{"formula": "LaMn4Si2", "sg": "Cmmm", "xc": "r2SCAN meta-GGA", "bulk modulus [GPa]": 82}
{"formula": "Sc2Au2Sn", "sg": "P4/mbm", "xc": "r2SCAN meta-GGA", "bulk modulus [GPa]": 105}
{"formula": "hexagonal Gd2O2S", "sg": "P-3m1", "xc": "r2SCAN+rVV10", "bulk modulus [GPa]": 125}
{"formula": "AgP2", "sg": "P21/c", "xc": "r2SCAN meta-GGA", "bulk modulus [GPa]": 72}
{"formula": "Na2MnSiO4", "sg": "Pc", "xc": "r2SCAN+U", "bulk modulus [GPa]": 79}
{"formula": "La3MgAl2", "sg": "P-3m1", "xc": "r2SCAN meta-GGA", "bulk modulus [GPa]": 44}
{"formula": "MoZn7", "sg": "Fm-3m", "xc": "DFT (PBEsol)", "bulk modulus [GPa]": 120}
{"formula": "Pt6Cu2Al", "sg": "P42/mnm", "xc": "r2SCAN meta-GGA", "bulk modulus [GPa]": 235}
{"formula": "Zr5Se8", "sg": "Cm", "xc": "r2SCAN+D4", "bulk modulus [GPa]": 45}
{"formula": "RuIr8As23", "sg": "Pm", "xc": "r2SCAN meta-GGA", "bulk modulus [GPa]": 143}
{"formula": "Ba5Ga4Se10", "sg": "Fmm2", "xc": "r2SCAN+rVV10", "bulk modulus [GPa]": 38}
{"formula": "CaCrP2O7", "sg": "P-1", "xc": "r2SCAN+U", "bulk modulus [GPa]": 67}
{"formula": "NbIn15As16", "sg": "I-43m", "xc": "r2SCAN+rVV10", "bulk modulus [GPa]": 61}
{"formula": "MgHg3S4", "sg": "I-42m", "xc": "r2SCAN+rVV10", "bulk modulus [GPa]": 61}
{"formula": "InGaBi2", "sg": "I-42d", "xc": "r2SCAN+rVV10", "bulk modulus [GPa]": 41}
{"formula": "Zr3SiN", "sg": "Cmcm", "xc": "r2SCAN meta-GGA", "bulk modulus [GPa]": 170}